Computed values

lead cadmium tin sulfide (PbCdSnS₃) (space group #156) by PET-OMAD-S (machine-learned potential) -> shear modulus (Hill average) 25.76 GPa, Young's modulus (Hill average) 67.95 GPa, elastic constant C11 92.16 GPa, elastic constant C12 47.04 GPa, elastic constant C13 48.13 GPa, elastic constant C33 92.21 GPa
Y₄AsC₂Se (space group #10) by PET-MAD-S 1.6 (machine-learned potential) -> shear modulus (Hill average) 60.00 GPa, Young's modulus (Hill average) 148.0 GPa, Poisson's ratio (Hill average) 0.233, longitudinal speed of sound in a polycrystal 5.611 km/s, transverse speed of sound in a polycrystal 3.309 km/s, elastic Debye temperature 400.8 K
intermetallic Li₇Ag₂ (space group #162) by MACE-MPA-0 (machine-learned potential) -> shear modulus (Hill average) 8.28 GPa, Young's modulus (Hill average) 22.46 GPa, elastic constant C11 44.25 GPa, elastic constant C12 19.59 GPa, elastic constant C13 13.19 GPa, elastic constant C33 55.35 GPa
scandium rhodium hydride (ScRhH₆) (space group #166) by DFT-r2SCAN -> shear modulus (Hill average) 39.94 GPa, Young's modulus (Hill average) 104.6 GPa, elastic constant C11 171.4 GPa, elastic constant C12 51.43 GPa, elastic constant C13 54.94 GPa
Zn₂Cd₃STe₄ (space group #8) by PET-OMAD-S (machine-learned potential) -> shear modulus (Hill average) 17.77 GPa, Young's modulus (Hill average) 47.23 GPa, Poisson's ratio (Hill average) 0.329, longitudinal speed of sound in a polycrystal 3.506 km/s, transverse speed of sound in a polycrystal 1.768 km/s, elastic Debye temperature 191.0 K
intermetallic Sc₂PdCu (space group #225) by PET-OMAD-S (machine-learned potential) -> shear modulus (Hill average) 40.41 GPa, Young's modulus (Hill average) 107.3 GPa, elastic constant C11 139.8 GPa, elastic constant C12 85.36 GPa, elastic constant C44 52.68 GPa, Poisson's ratio (Hill average) 0.327
Al₈Ga₄AuPtLa₂ (space group #139) by PET-OMat-S (machine-learned potential) -> shear modulus (Hill average) 36.80 GPa, Young's modulus (Hill average) 96.52 GPa, elastic constant C11 131.4 GPa, elastic constant C12 54.51 GPa, elastic constant C13 72.12 GPa, elastic constant C33 108.3 GPa
lanthanum gold silicide (La₃Au₂Si₄) (space group #12) by SevenNet-0 (machine-learned potential) -> shear modulus (Hill average) 27.03 GPa, Young's modulus (Hill average) 74.02 GPa, Poisson's ratio (Hill average) 0.369, longitudinal speed of sound in a polycrystal 4.175 km/s, transverse speed of sound in a polycrystal 1.901 km/s, elastic Debye temperature 225.1 K
intermetallic MgY₂Ag (space group #123) by PET-OMat-S (machine-learned potential) -> shear modulus (Hill average) 24.65 GPa, Young's modulus (Hill average) 63.41 GPa, elastic constant C11 77.45 GPa, elastic constant C12 41.34 GPa, elastic constant C13 38.89 GPa, elastic constant C33 58.06 GPa
AlAsS₄ (space group #82) by DFT-r2SCAN -> shear modulus (Hill average) 15.19 GPa, Young's modulus (Hill average) 37.40 GPa, elastic constant C11 42.57 GPa, elastic constant C12 1.05 GPa, elastic constant C13 23.44 GPa
lithium scandium ruthenium oxide (LiSc₂RuO₆) (space group #12) by SevenNet-l3i5 (machine-learned potential) -> shear modulus (Hill average) 24.94 GPa, Young's modulus (Hill average) 66.67 GPa, Poisson's ratio (Hill average) 0.337, longitudinal speed of sound in a polycrystal 4.913 km/s, transverse speed of sound in a polycrystal 2.439 km/s, elastic Debye temperature 359.6 K
SnCdSTe (space group #160) by PET-OMat-S (machine-learned potential) -> shear modulus (Hill average) 11.65 GPa, Young's modulus (Hill average) 31.88 GPa, highest zone-centre vibration of the computed cell 191.0 cm⁻¹, energy relative to the P21/m order 1.230 meV/atom, Poisson's ratio (Hill average) 0.369, longitudinal speed of sound in a polycrystal 3.053 km/s